Calculated properties

- C$_{14}$H$_{11}$N$_{3}$S (C2, #5): r²SCAN+rVV10 energy above the convex hull 230 meV/atom, cohesive energy 5.17 eV per atom, calculated density 1.46 g/cm³